Simulation summary

tetragonal Zr4CN3 in P4/mmm, #123, non-spin-polarized by r2SCAN meta-GGA => density 7.06 g/cm³, cohesive energy 7.32 eV/atom, states at Fermi level 0.297 per eV per atom
PdH in P3m1 by r2SCAN meta-GGA => density 9.82 g/cm³, cohesive energy 3.30 eV/atom, states at Fermi level 0.223 per eV per atom; vs expt.: PdH (Fm-3m): cohesive energy 3.29 eV per atom
trigonal Hf(TeO3)2 in P3, #143 by DFT-LDA => density 6.98 g/cm³
NaMgP in P4/nmm by r2SCAN meta-GGA => density 2.03 g/cm³
OsReO6 in P4/mmm by DFT (PBEsol) => density 7.51 g/cm³, states at Fermi level 0.22 per eV per atom
tetragonal Rb5Lu3F14 in P4/mnc, #128 by r2SCAN meta-GGA => density 4.75 g/cm³, energy above competing phases 34 meV/atom, cohesive energy 5.06 eV/atom
monoclinic OsSbTe in P21/c, #14 by r2SCAN meta-GGA => density 10.82 g/cm³, cohesive energy 4.44 eV/atom; vs expt.: density 10.96 g/cm³ (arsenopyrite type, 298 K, X-ray density)
trigonal ZrNb3Al2C2 in P3m1, #156 by DFT (PBEsol) => density 6.24 g/cm³, states at Fermi level 0.44 per eV per atom